Simulation summary

| formula | symmetry | theory | B_0 [GPa] | observed |
|---|---|---|---|---|
| Pt3Zr3GeSi2 | Imm2 | PBEsol | 165 | - |
| In2Lu6O | Fm-3m | PBEsol | 73 | - |
| AgSc4Zr | P4/mmm | MACE-MPA-0 (machine-learned potential) | 52 | - |
| Ag2KCs3P2 | Pm | PET-OMat-S+D3(BJ) (machine-learned potential) | 17 | - |
| Sn3Si5 | P-43m | vdW-DF-cx | 67 | - |
| CuW4 | I4/m | PET-OMAD-S (machine-learned potential) | 260 | - |
| Mg4TeSe3 | P63mc | PET-OMat-S (machine-learned potential) | 41 | - |
| Cd6SeTe5 | P-4m2 | PBEsol | 43 | - |
| CsCl-type caesium iodide | Pm-3m | r²SCAN | 12 | bulk modulus 12.6 GPa (CsCl type, 286 K, adiabatic, from single-crystal constants, ultrasonic pulse) |
| Hg2Zn2SSe2Te | Pmm2 | Stillinger-Weber (force field) | 64 | - |
| PtNb4 | R-3m | PBEsol | 208 | - |
| IrRuMnNb | F-43m | HSE06 | 242 | - |
| Cu2PtPd5 | I4/mmm | PET-OMat-S (machine-learned potential) | 175 | - |
| RhNi3Mg8 | C2/m | SevenNet-l3i5 (machine-learned potential) | 54 | - |
| Ca2SrBaO4 | Cmmm | rigid-ion Morse (force field) | 82 | - |
| rock-salt CdS | Fm-3m | AFQMC | 97 | CdS (greenockite, P63mc): bulk modulus 62.7 GPa (single crystal, 298 K, adiabatic) |